Calculated properties

F on O's site in amorphous In-Ga-Zn oxide (In:Ga:Zn = 5:1:6), at an O site originally bonded to Zn at 1.90 Å, Zn at 1.93 Å, In at 2.09 Å, Fermi level at the conduction band minimum, against ½F2 and ½O2; HISS (remark: a learned potential made the glass; not checked against measurements; one site in one model; the ion has left its site, so it's more like an interstitial near a neutral vacancy; includes a lasting rearrangement of the glass); formation energy in charge state -1 0.28 eV
bare (0001) β-Si3N4, surface Si atom (bonded to 3 N, and to O of the adsorbate; 0.3 Å below the adsorbate-free surface's top heavy atom) beside reacted acetic acid (split into C2H3O (on N and Si) and OH (on Si)), adsorption density 0.67 nm⁻²; r²SCAN ΔSCF on r²SCAN+rVV10 geometries (remark: its lab check passed, but had no case like this; the surface is metastable, as it has a lower form; other products may be lower); Si 2p3/2 binding energy (referenced to the vacuum level of the adsorbate-free surface, calibrated to one measured line) 107.07 eV; XPS chemical shift of Si 2p3/2 from the substrate component 0.26 eV; initial-state component of the Si 2p3/2 binding energy shift with respect to the substrate line 0.10 eV; final-state contribution to the Si 2p3/2 core-level shift relative to the substrate peak 0.16 eV
(111)_1/(-1-15)_2 asymmetrical tilt boundary (Σ = 9, [1-10] axis) in f.c.c. gold; LAK + Landauer transport (remark: the same calculation in r2SCAN missed its lab check); resistance-area product 0.226 fΩ m²; mean electron reflection probability for incidence from the (111) grain 15.0 %; mean electron reflection probability for incidence from the (-1-15) grain 17.6 %; areal Landauer conductance 0.7229 ×10¹⁵ S/m²
Si-N bond breaking by H2O (aqueous, Si3N4 cluster model Si(OH)3-NHSiF3), model with 3 extra explicit waters, reacting associatively in pure water; ωB97M-V/SMD//B3LYP-D4 (remark: this method missed its lab check; the change with temperature is unreliable; ωB97M-V's Si-N barriers are far below those from measured etch rates); Gibbs free energy barrier at 80 °C (largest rise from the reactants or any preceding minimum) 97.9 kJ/mol; base-10 logarithm of the per-bond Eyring rate (s⁻¹) in neat water at 80 °C -1.6; Gibbs free energy barrier at 160 °C (largest rise from the reactants or any preceding minimum) 114.4 kJ/mol; base-10 logarithm of the per-bond Eyring rate (s⁻¹) in neat water at 160 °C -0.8
amorphous SiO2 with 4.1 OH/nm², butylphosphonic acid adsorbed, slab cell with a surface area of 1.45 nm²; r²SCAN+rVV10 (remark: not checked against measurements; one patch of a glass that a learned potential made; the slab has a lower form); molecular adsorption energy (negative if bound) -1.62 eV
freestanding (100)-oriented HfO2 thin film 6 cation layers thick, cut from the ferroelectric orthorhombic Pca2_1 phase, biaxially strained by -1.5%, bare surfaces, polar axis [001]; r²SCAN+rVV10 (remark: not checked against measurements); normal stress along the film's 4.94 Å in-plane cell edge for bulk material under identical strain (compression negative) -6.67 GPa; in-plane stress σ orthogonal to the 4.94 Å cell vector (bulk reference at the same strain, + tensile, − compressive) -6.82 GPa; bulk shear stress magnitude τ at the same strain (in-plane, along the 4.94 Å cell edge) 0.02 GPa; surface stress component parallel to the 4.94 Å lattice vector (positive = tensile) 1.12 N/m; diagonal component of the surface stress tensor perpendicular to the 4.94 Å lattice vector (tension taken as positive) 0.78 N/m; abs. shear surface stress (along the 4.94 Å cell axis) 5.57 N/m
interstitial H near the monoclinic HfO2(001)/amorphous SiO2 interface, 4.4 Å from interface 2 in a-SiO2, bonded to 1 O for q = +1 and to 1 Si for q = -1; HSE06 (remark: one site in one model; shallow levels aren't counted; its depth differs with its charge); thermodynamically stable charge state at EF = E_VBM of monoclinic HfO2 1 e; stable charge state for a Fermi level at the conduction band bottom of monoclinic HfO2 -1 e
sinoite (Si2N2O), H interstitial, charge-state-specific ground-state geometry; DD-r²SCAN (remark: not checked against measurements); relaxation volume of the defect with charge -1, electron chemical potential at the VBM 5.3 Å3; relaxation volume in charge state -1 with the Fermi level at the conduction band minimum -4.9 Å3; dE_f/dε_∥ ((001) biaxial strain, tension positive, charge state -1, EF = E_VBM) -112 meV/%; strain derivative of the defect formation energy under uniaxial tension along [100], charge state -1, Fermi level at the VBM -86 meV/%